Calculations on the aqueous cleavage of the Si-H bond of Si(GeH3)3-H (a cluster model of SiGe) by HF (3 further explicit waters, etchant at 1 mol/L, associative path) with LC-ωPBE-D3(BJ)/SMD//B3LYP-D4 (remark: this method missed its lab check; in ωB97M-V/SMD it lies below a neighboring minimum, so is no barrier from that side) yield a free energy of TS1 with respect to the isolated reactants at 25 °C (Si–F formation with 2 H transfers) of 85.0 kJ mol⁻¹.

Calculations on the aqueous cleavage of the Ge-O bond of GeF3-OSiH3 (a cluster model of SiGe's oxide) by H2O2 (keeping its O-O bond) (associative pathway, 3 additional explicit waters, etchant concentration 1 mol/L) with PBE0-D3(BJ)/SMD//B3LYP-D4 (remark: this method missed its lab check; no saddle was found, so a constrained structure stands in for it) yield a G_rel of the Ge–O bond-forming, H-transfer transition state TS1 (25 °C, zero at separated reactants) of 34.9 kJ mol⁻¹.